First-principles data

clean Pt(111), surface Pt atom (bonded to 9 Pt, and to O of the adsorbate; level with the adsorbate-free surface's top heavy atom) beside intact adsorbed EtOH, at a coverage of 0.94/nm² by PBEsol ΔSCF on r²SCAN+rVV10 geometries => Pt 4f7/2 binding energy (referenced to the Fermi level, calibrated to one measured line) 70.94 eV, binding energy offset of the platinum 4f7/2 photoemission peak from the substrate's own peak -0.13 eV